First-principles data

Compound	Space group	System	Functional	Ionization energy [eV]
BaCdOS	-	(11-20) film, about 8 Å thick (on the ordered crystal's own axes), with Pb for the outermost Ba	HSE06	6.13
Ge2S3Se	-	sheet	TASK	6.20
ordered InP$_{0.75}$Sb$_{0.25}$	-	film, in (11$\bar{2}$0) orientation,, ~11 Å thick ({110} of the parent cubic lattice), outermost Sb replaced by Bi	PBEsol	4.76
ZrP$_2$O$_6$F$_2$	P$\bar{3}$m1	two-dimensional crystal, 1 layer thick	rVV10	8.08
SrGeF$_6$ (strontium hexafluorogermanate)	R$\bar{3}$m	(11$\bar{2}$0) slab, 3.6-Å-thick slab	HSEsol	10.74
(110) Pb$_2$CdSSe$_2$ surface	I4mm	11.9-Å-thick slab	PBEsol	4.48
Sr2CdAs2	Cmc21	(100) surface, 4.4 Å film	LDA	2.91
(11$\bar{2}$0) RbScS$_2$ surface	R$\bar{3}$m	11.4-Å-thick slab	HISS	5.22
(010) Sr$_2$HgAsSb surface	Cmc2$_1$	16.7-Å-thick slab	HSE06	2.88
(010) MgCd$_2$Se$_3$ surface	Imm2	12.8-Å-thick slab	HSEsol	6.59
KBiS2	P-3m1	(10-10) surface, 10.5 Å film	sX-LDA	5.45
GaNbO4	P2/c	(001) surface, 4.9 Å film	TM	7.03